Within DFT-HSE06, an O vacancy–N complex near the amorphous Al2O3/bixbyite In2O3(001) interface (located in bixbyite-type In2O3 at a distance of 0.0 Å from interface 1) (remark: one site in one model) is found to have a net spin moment (charge state +1) of 0.00 μB, a length of the N atom's shortest bond, to O (charge state +1) of 1.488 Å and an intrinsic atomic orbital (IAO) charge of the N atom (charge state +1) of -0.61 e.